Calculated properties

| compound | space group | functional | remark | result |
|---|---|---|---|---|
| MoPt2Cu | P4/mmm | EAM (force field) | - | elastic stiffness coefficient c44 74.35 GPa; VRH Poisson's ratio 0.388; polycrystalline longitudinal elastic wave velocity vl 4.024 km/s; polycrystalline transverse sound velocity 1.723 km/s; θD^el 238.7 K |
| CsCaHF2 | P4/mmm | HSE06 hybrid DFT | - | elastic stiffness coefficient c44 22.16 GPa; VRH Poisson's ratio 0.231; polycrystalline longitudinal elastic wave velocity vl 4.462 km/s; polycrystalline transverse sound velocity 2.639 km/s; θD^el 326.1 K |
| ZrMn6AlSn5 | P-6m2, hexagonal | r2SCAN meta-GGA | doubtful | elastic stiffness coefficient c44 55.91 GPa; VRH Poisson's ratio 0.208 |
| Sc2CrH6 | Fm-3m, cubic | DFT (PBEsol) | - | elastic stiffness coefficient c44 63.06 GPa; VRH Poisson's ratio 0.210; polycrystalline longitudinal elastic wave velocity vl 7.796 km/s; polycrystalline transverse sound velocity 4.721 km/s; θD^el 791.2 K |
| MgCdZn2S4 | I-42m, tetragonal | PET-OMAD-S (machine-learned potential) | - | elastic stiffness coefficient c44 32.14 GPa; frequency of the highest optical mode at Γ in the computed cell 368.6 cm^-1; VRH Poisson's ratio 0.340; polycrystalline longitudinal elastic wave velocity vl 5.035 km/s; polycrystalline transverse sound velocity 2.478 km/s; θD^el 298.8 K |
| In4GaAs4Sb | I-4m2 | DFT (PBEsol) | - | elastic stiffness coefficient c44 33.55 GPa; VRH Poisson's ratio 0.294; Vickers hardness HV from an empirical formula 3.902 GPa; polycrystalline longitudinal elastic wave velocity vl 3.983 km/s; polycrystalline transverse sound velocity 2.151 km/s; θD^el 234.7 K |
| Hf2Co2Au | P4/mbm, tetragonal | PET-OMat-S (machine-learned potential) | - | elastic stiffness coefficient c44 68.58 GPa; VRH Poisson's ratio 0.352; polycrystalline longitudinal elastic wave velocity vl 4.034 km/s; polycrystalline transverse sound velocity 1.927 km/s; θD^el 256.4 K |
| CaMgCu | P4/nmm, tetragonal | PET-MAD-S 1.6 (machine-learned potential) | - | elastic stiffness coefficient c44 29.12 GPa; VRH Poisson's ratio 0.269 |